First-principles data

formula, symmetry, functional, result
SrBaO2, R-3m, Boltzmann equation in r2SCAN, "fraction of the phonon thermal conductivity carried by interband tunneling at 300 K (r2SCAN BTE) 5.76 %; max-to-min anisotropy ratio of the phonon thermal conductivity at 300 K from r²SCAN BTE calculations 1.01; 300 K lattice thermal conductivity (LTC) in the lowest-κ direction from r2SCAN Boltzmann transport calculations 3.91 W/(m·K); average phonon linewidth-to-frequency ratio at 300 K from the Boltzmann transport equation with r2SCAN 4.68 %; Tr(κ_L)/3 (r2SCAN, T = 300 K) 3.93 W/(m·K)"
BaV3O8, P21/m, Boltzmann equation in r2SCAN, fraction of the phonon thermal conductivity carried by interband tunneling at 300 K (r2SCAN BTE) 43.21 %; average phonon linewidth-to-frequency ratio at 300 K from the Boltzmann transport equation with r2SCAN 5.98 %